DFT results

formula, case, method, remark, "solute trapping energy at the most stable trap site relative to an interstitial site in bulk Cu, negative if trapped [eV]"
"grain-boundary C in fcc Cu (Σ19 symmetric tilt, (331) plane, [1-10] axis)", one solute atom per 1.11 nm², GGA-PBEsol, the same calculation in r2SCAN missed its lab check, -0.98